We ran MGGAC on Al2TeSe4 (I4/m, No. 87) and found that its mean electron mass is 0.74 m_e.
When LiYPo2 (R-3m, No. 166) is calculated with HSE06, the mean electron mass is 0.37 m_e.
When Cs2AcBiTe4 (P2/m, No. 10) is calculated with PBEsol (remark: doubtful), the mean electron mass is 0.25 m_e.
When ordered AgZnAl0.25Ga0.75Te3 (P1, No. 1) is calculated with r²SCAN, the mean electron mass is 0.10 m_e.
We ran HSE06 on KNa2YBr6 (R3, No. 146) and found that its mean electron mass is 0.38 m_e.
When AgCu2PSe4 (I-42m, No. 121) is calculated with r²SCAN, the mean electron mass is 0.09 m_e.
We ran PBEsol on MgPb7S8 (C2/m) and found that its mean electron mass is 0.20 m_e.
When PdP2S6 (C2, No. 5) is calculated with LDA, the mean electron mass is 0.62 m_e.
When ordered In0.6Ga0.4P (I-4m2, No. 119) is calculated with r²SCAN, the mean electron mass is 0.10 m_e.
We ran PBEsol on KNa2YCl6 (R3, No. 146) (remark: doubtful) and found that its mean electron mass is 4.88 m_e.
When K2MgZrSe4 (P2/m, No. 10) is calculated with r²SCAN (remark: doubtful), the mean electron mass is 0.56 m_e.
We ran PBEsol on ilmenite-type magnesium metagermanate and found that its mean electron mass is 0.33 m_e.
We ran TM on CoI3 (R-3) and found that its mean electron mass is 2.08 m_e.
When TiSnGe2O8 (Immm, No. 71) is calculated with r²SCAN, the mean electron mass is 1.13 m_e.
When Ge4Zn2O4BrCl3 (P1) is calculated with r2SCAN+rVV10, the mean electron mass is 0.64 m_e.
We ran LDA on Cs2PdH2 (Pnnm, No. 58) and found that its mean electron mass is 0.84 m_e.